First-principles data

Q: What does rev-vdW-DF2//r²SCAN+rVV10 give for the etch step (*O)2Si(OH)2 + HF(g) → (*O)SiF(OH)2 + *OH (HF breaking the Si-O back bond; once the site has reacted with 1 H2O) on α-cristobalite SiO2(101) slab terminated by 4.9 single Si–OH groups per nm² of surface (1.63 nm² cell) (remark: r2SCAN+rVV10 missed its lab check on barriers)?
A: The barrier height ΔE‡ above the adsorbed pre-reaction complex is 1.33 eV, the E_TS (relative to separated reactants) is 0.69 eV and the reverse activation energy is 1.06 eV.

Q: What does HSE06 hybrid DFT give for Hf on C's site in 4H-SiC [P63mc] (on the 2b site with 4 Si neighbours at a mean 1.88 Å, with the pure elements as reservoirs) (remark: a hybrid suits this metal reservoir poorly; not checked against measurements)?
A: The defect formation energy E^f for a mid-gap Fermi level is 8.74 eV, the equilibrium charge state for a mid-gap Fermi level is 2 e, the energy of formation for net charge +3 with the electron chemical potential at the VBM is 5.42 eV, the energy of formation for net charge +2 with the electron chemical potential at the VBM is 5.60 eV, the energy of formation for net charge +1 with the electron chemical potential at the VBM is 7.51 eV and the energy of formation for net charge 0 with the electron chemical potential at the VBM is 9.81 eV.

Task: estimate the HSE06 hybrid DFT result for V_O + 2 H near the a-HfO2/a-SiO2 interface (0.3 Å into the amorphous HfO2 from interface 1) (remark: one site in one model; a metastable level; the glass itself may hold the carrier; this method missed its lab check).
Answer: E_t − E_v (0/-1), a-HfO2 4.89 eV

Task: estimate the r²SCAN+rVV10 result for F/Ge(100), coverage 4.7 F nm⁻², adsorbed on the clean p(2×2) buckled-dimer reconstruction (1.28 nm² cell) (remark: from a provisional projection).
Answer: back-bond strength as mean ICOHP before modification, Ge–Ge bonds that stay intact at surface Ge bonding to 1 added F -4.86 eV and avg. ICOHP (Ge–Ge back bonds, intact), after modification, surface Ge bound to 1 added F -5.10 eV

Task: estimate the HSE06 hybrid DFT result for an O vacancy in amorphous In-Zn oxide (In:Zn = 2:1) (Fermi level at the conduction band minimum, against ½O2) (remark: a learned potential made the glass; not checked against measurements).
Answer: standard deviation of the formation energy over sites, charge state +2 0.48 eV

Task: estimate the PBE0-D3(BJ) result for the gas-phase reaction TiF3(OH) → TiF3 + OH (remark: not checked against measurements).
Answer: DH_298 (bond dissociation enthalpy) 433.9 kJ mol⁻¹ and reaction entropy at 298 K and 1 bar 139 J/(mol K)

Q: What does transition-state theory on rev-vdW-DF2//r²SCAN+rVV10 give for the reaction [C4H9S]* + HfCl4 → Cl* + [C4H9S]HfCl3 at a full inhibitor layer of butanethiol (bound by BuSH → C4H9S* + ½ H2; 6.1 per nm²), less one molecule per cell, on Cu (111), bare (1.48 nm² cell, gas at 10 Pa) (remark: not checked against measurements; from a constrained structure, not a true saddle; the products lie above the transition state; the separated products may be too high; the top may be a constrained point on the way into the layer; with estimated vibrations)?
A: The log10 of the site-normalized net reaction rate in s⁻¹ at 150 °C, with competing channels neglected is -9.4, the log10 of the site-normalized net reaction rate in s⁻¹ at 250 °C, with competing channels neglected is -7.7 and the log10 of the site-normalized net reaction rate in s⁻¹ at 350 °C, with competing channels neglected is -6.6.

Q: What does r²SCAN ΔSCF on HSE06 geometries give for an O atom (bonded to 1 Si at 1.67 Å, 1 Hf at 2.14 Å and 1 Zr at 2.19 Å; 2.1 Å from the defect's centre; 0.5 Å into the orthorhombic Hf0.5Zr0.5O2 from the interface) at an O vacancy (charge +2; 0.3 Å into the orthorhombic Hf0.5Zr0.5O2 from the interface) in a stack of o-phase Hf0.5Zr0.5O2(100) on an amorphous SiO2 layer (remark: atoms' shifts narrowly missed their lab check; one small model of the interface; the alloy is an ordered stand-in; includes a wider rearrangement of the stack; atoms move off their sites; the defect has rebonded away from its first site)?
A: The O 1s BE shift vs. the same atom without the defect is 1.79 eV.

Task: estimate the PBEsol ΔSCF on r²SCAN+rVV10 geometries result for a C atom (in C3H9OSi; bonded to 3 H and Si; one of 2 alike) of reacted SiMe3(OMe) (split into C3H9OSi (on Al and O) and CH3 (on Al)) on bare, unpassivated (0001) surface of the α polymorph of Al2O3 (coverage 0.73 per nm²) (remark: not checked against measurements; other products may be lower).
Answer: core-level C 1s binding-energy shift (relative to C bonded to 3 H and Si in gaseous SiMe3(OMe)) -0.38 eV

Task: estimate the PBE0-D3(BJ)/SMD//B3LYP-D4 result for the reaction of the H2PO4⁻ anion with Ti(OH)3–OTi(OH)3 (model compound for TiO2) that cleaves the Ti–O linkage in water (3 further explicit waters, etchant at 1 mol/L, a path on which the metal first binds the new group) (remark: this method missed its lab check; includes the metal's uptake of water; the metal may hold too few waters; forms with a further bridge, which can be much lower, were left out).
Answer: free-energy change from the separated reactants to the third intermediate at 25 °C (scissile bond intact, incoming non-water group coordinated to the metal) -16.7 kJ mol⁻¹, G_rel of the 4th TS (Ti–O bond-breaking step, 25 °C, separated reactants as reference) 6.2 kJ mol⁻¹, Gibbs energy of the fourth intermediate relative to the separated reactants (with the bond whole and a new group other than water on the metal, 25 °C) 0.1 kJ/mol, Gibbs free energy of the fifth transition state (Ti–O bond cleavage) relative to the separated reactants at 25 °C 1.5 kJ mol⁻¹ and G(product complex) − G(separated reactants) at 25 °C -10.1 kJ mol⁻¹

Task: estimate the r²SCAN ΔSCF on r²SCAN+rVV10 geometries result for a Cl atom (bonded to Mo, and to 3 Mo of the surface) of intact adsorbed MoO2Cl2 on bare (110)-oriented molybdenum surface (coverage 0.89 per nm²) (remark: its lab check passed, but had no case like this; partly dissociated, with a bond stretched by over 18%; at best metastable, as a reacted form is lower).
Answer: Cl 2p3/2 core-electron binding energy (CEBE) from E_F on a scale anchored to one measured line 199.50 eV

Q: What does ωB97X-D3(BJ) give for gaseous ZrCl(OH)3⁺ (doublet, cation of: chlorotrihydroxozirconium) (remark: a structure keeps a stray imaginary mode)?
A: The ZPE is 1.064 eV and the highest harmonic frequency is 3921 cm-1.

Q: What does r²SCAN on HSE06 geometries give for H_i-C_N in Si2N2O [Cmc21] (charge -1, spin 1/2, about C1 symmetry, nucleus: Si with 1 O at 1.64 Å, 2 N at 1.73 to 1.74 Å and 1 C at 1.78 Å, 2.44 Å from the atom with the most spin) (remark: this charge is never the stable one; the isotropic part lacks core polarization)?
A: The ²⁹Si isotropic hyperfine coupling constant is -3.17 MHz and the b(²⁹Si) (A∥ = a + 2b) is -4.00 MHz.

Task: estimate the r2SCAN meta-GGA result for an excess Cu atom in borophosphosilicate glass with B/Si = 3/14 and P/Si = 2/14 (charge 0, mean over cells) (remark: the glass is a bond-switching model).
Answer: atoms-in-molecules charge of Cu in the pre-migration state 0.85 e, total spin moment at the initial state (IS) of the hop 1 Bohr magnetons, distance from Cu to its nearest atom at the start of migration 1.89 Å and deformation energy of the glass, initial site of the hop 4.17 eV

Task: estimate the HSE06 ΔSCF on r²SCAN geometries result for an amorphous multicomponent oxide with In, Ga and Zn cations in a mole ratio of 3:1:1 (defect-free, quenched sample 3) (remark: such values missed their lab check; a learned potential made the glass).
Answer: shift of the mean ΔBE (O 1s − In 3d) from its value in crystalline In2O3 0.02 eV, Δ[E_B(O 1s) − E_B(Ga 2p)] (mean binding energies, relative to crystalline β-Ga2O3) -0.41 eV and shift of the mean ΔBE (O 1s − Zn 2p) from its value in crystalline ZnO -0.41 eV

Task: estimate the optB86b-vdW on r²SCAN geometries result for vacancy-assisted zirconium migration in CuAl2 [I4/mcm] (on Al's site, paired with a vacancy of Al) (remark: not checked against measurements; an upper bound; activation energies built on it missed their lab check).
Answer: activation energy for migration within the (110) plane 1.83 eV, upper bound on the migration barrier for three-dimensional diffusion 2.83 eV and energy of the highest solute–vacancy exchange transition state above the lowest-energy solute–vacancy pair 1.70 eV

Q: What does r²SCAN on r²SCAN+rVV10 geometries give for an O atom (bonded to 3 W of the surface; one of 2 alike) of reacted O2 (split into 2 × O (on W)) on bare W(110) (coverage 0.88 per nm²) (remark: other products may be lower)?
A: The ground-state partial charge on O from Bader analysis is -1.14 e, the atoms-in-molecules (AIM) charge on O with the core vacancy present and its charge counted is -0.77 e and the gain in QTAIM electron population of the adsorbate due to the core hole (exaggerates the charge transfer) is 0.65.

Task: estimate the RPBE result for a Si dangling bond (backed by two Si and one Ge, a model of the Pb1 centre) near the interface of SiO2/Si0.75Ge0.25(001) interface with the Si0.75Ge0.25 strained to Si (1.0 Å into the Si0.75Ge0.25 from interface 1, total charge 0, reaction: Si• + HF → Si-F + H) (remark: one path at one site in one model; an end point may not be fully relaxed; the path dips below its start; not checked against measurements).
Answer: reaction energy ΔE_r (E_FS − E_IS) 0.68 eV

Task: estimate the r²SCAN on HSE06 geometries result for Zn on Si's site next to interstitial Cu in diamond cubic Si [Fd-3m] (charge 0, spin 1/2, about Cs symmetry, nucleus: Si with 4 Si at 2.35 to 2.36 Å, 3.81 Å from the atom with the most spin, mean of 2 alike).
Answer: local spin population from Voronoi analysis 0.016 electrons

Task: estimate the ωB97M-V/C-PCM//B3LYP-D4 result for the aqueous cleavage of the Si-O bond of SiF3-OSiH3 (a cluster model of SiO2) by water (3 further explicit waters, in pure water, associative path) (remark: this method missed its lab check).
Answer: G_rel of the reactant complex (RC) at 25 °C, with the infinitely separated reactants set to zero 22.3 kJ mol⁻¹, G_rel of the 1st TS (forming Si–O bond, 25 °C, zero at separated reactants) 32.2 kJ mol⁻¹, ΔG(INT1, adduct) at 25 °C relative to separated reactants 19.5 kJ mol⁻¹, ΔG(IM2) relative to isolated reactants (adduct, T = 25 °C) 18.6 kJ mol⁻¹, ΔG(isolated reactants → TS3) at 25 °C with Si-O bond breaking and H transfer in TS3 34.5 kJ mol⁻¹ and G(product complex) − G(separated reactants) at 25 °C 27.9 kJ mol⁻¹

Task: estimate the CCSD(T)//ωB97X-D3(BJ) result for the gas-phase dissociative electron attachment e⁻ + AlH2(NHMe) → AlH(NHMe)⁻ + H (remark: not checked against measurements).
Answer: thermochemical reaction threshold ΔE(0 K) 2.61 eV

Task: estimate the optB88-vdW//r²SCAN+rVV10 result for (1-ethyl-1,4-cyclohexadiene)(ethylbenzene)ruthenium adsorbed on amorphous WO3 with 4.1 OH per nm² (a model of tungsten's native oxide) (1.46 nm² cell) (remark: not checked against measurements; an electron probably moves on adsorption; crowded by its periodic images; may be too low, as electrons probably enter the slab's coarsely sampled conduction band; one patch of a glass that a learned potential made; the adsorbed molecule is an ion).
Answer: molecular adsorption energy, E(surface + molecule) − E(surface) − E(molecule) -1.48 eV

Task: estimate the B2GP-PLYP-D3(BJ)//ωB97X-D3(BJ) result for gaseous La(SiH3)Cl2 (name: dichloro(silyl)lanthanum) (remark: not checked against measurements).
Answer: IP_vert 8.39 eV, adiabatic ionization potential 7.52 eV, vertical electron affinity 1.42 eV, AEA 1.57 eV and vertical detachment energy of the anion 1.67 eV

Task: estimate the HSE06 (partly with r²SCAN force constants) + T-matrix and Boltzmann transport result for a Ca_Mg center in MgO (neutral, 1e20 defects/cm³) (remark: the same calculation in r2SCAN missed its lab check).
Answer: average defect scattering rate of 2 THz phonons from the force-constant difference alone 0.083 ns⁻¹, average defect scattering rate of 3 THz phonons from the force-constant difference alone 0.43 ns⁻¹, average defect scattering rate of 4 THz phonons from the force-constant difference alone 1.5 ns⁻¹, average defect scattering rate of 6 THz phonons from the force-constant difference alone 8.7 ns⁻¹, average defect scattering rate of 8 THz phonons from the force-constant difference alone 41 ns⁻¹ and average defect scattering rate of 12 THz phonons from the force-constant difference alone 130 ns⁻¹

Task: estimate the harmonic transition-state theory on rev-vdW-DF2 result for the surface reaction CHC_ads → C2_ads + H_ads on Ru(0001) with 11.8 × 10¹⁴ cm⁻² of preadsorbed F (1.02 nm² cell) (remark: this method missed its lab check on clean surfaces' barriers; the layer rearranges into a higher form than its reference, and a lower one may exist).
Answer: log10 of the forward rate coefficient in s⁻¹ at 200 °C -5.8, log10 of the forward rate coefficient in s⁻¹ at 300 °C -2.5, log10 of the forward rate coefficient in s⁻¹ at 400 °C -0.2 and log10 of the backward rate constant in site⁻¹ s⁻¹ at 300 °C and unit coverages 10.3

Q: What does LC-ωPBE-D3(BJ)/SMD//B3LYP-D4 with no outer waters and a literature proton hydration energy give for [Ru(NH3)(H2O)5]³⁺(aq) ⇌ [Ru(NH3)(OH)(H2O)4]²⁺(aq) + H⁺(aq) (remark: the same calculation in ωB97M-V/SMD missed its lab check; the method's mean absolute error on like measurements is 4.1 log units)?
A: The acid dissociation exponent at 25 °C is -3.3.

Q: What does optB88-vdW//rev-vdW-DF2 give for the reaction Al(C2H5)(EtCp)* → Al(C2H5)* + (EtCp)* on Al/Ni-terminated NiAl(110) (remark: this method puts whole depositions too far uphill)?
A: The ΔE_rxn (species adsorbed separately) is 0.15 eV.

Task: estimate the DFT (PBEsol) result for GaAs [F-43m] (under a constant hydrostatic tension of 2 GPa, in tension along [111], other stresses relaxed, stress and strain counted from the hydrostatic state).
Answer: true stress at 15% tensile strain 10.5 GPa, true stress at 16.2% tensile strain 10.3 GPa and true stress at 17.5% tensile strain 9.86 GPa

Task: estimate the HSE06 (partly with r²SCAN force constants) + T-matrix and Boltzmann transport result for a Ce_C center in diamond (C) (charge +2, no free-carrier scattering, 1e20 defects/cm³) (remark: the same calculation in r2SCAN missed its lab check on dopants that give free carriers; from a small supercell, whose images affect the defect strongly).
Answer: 300 K lattice thermal conductivity with phonon MFPs boundary-limited to 20 nm 59.0 W/(m K), 300 K lattice thermal conductivity with phonon MFPs boundary-limited to 100 nm 144 W/(m K) and 300 K lattice thermal conductivity with phonon MFPs boundary-limited to 1000 nm 241 W/(m K)

Task: estimate the PBE0-D3(BJ)/SMD//B3LYP-D4 result for the aqueous SiH2(SiH3)-H + HF2⁻ reaction (Si-H cleavage, Si cluster model) (3 further explicit waters, etchant at 1 mol/L, associative path) (remark: this method missed its lab check).
Answer: G_rel of the reactant complex (RC) at 25 °C, with the infinitely separated reactants set to zero 29.9 kJ mol⁻¹, G(TS1) − ΣG(isolated reactants) at 25 °C (Si–F bond formation and 2 H transfers) 67.3 kJ mol⁻¹, Gibbs energy of the addition intermediate at 25 °C measured from the isolated reactants 63.4 kJ mol⁻¹, free energy of the Si–H cleavage/H-transfer transition state TS2 at 25 °C relative to the reactants at infinite separation 72.0 kJ mol⁻¹ and G(product complex) − G(separated reactants) at 25 °C -35.0 kJ mol⁻¹

Q: What does RPBE ΔSCF on r²SCAN+rVV10 geometries give for an O atom (bonded to H and Si) of gaseous hydroxytrimethylsilane (SiMe3(OH)) (isolated molecule)?
A: The O 1s ionization potential (IP, relative to vacuum, aligned to one experimental line) is 538.03 eV and the O 1s CLS relative to O coordinated to 2 H in an isolated H2O molecule is -1.87 eV.

Q: What does HSE06 on r²SCAN+rVV10 geometries give for a free-standing HfO2 slab (parent phase: tetragonal P42/nmc, orientation: (100), cation layers: 8) (indexed on a 3.6 × 3.6 × 5.2 Å cell, with 1 × (O replaced by NH) on each face per 37 Å² cell) (remark: not checked against measurements; the film left that phase as it relaxed, and what it became depends on the search; sensitive to the arrangement of H)?
A: The magnitude of the vacuum-level step across the film is 0.00 eV.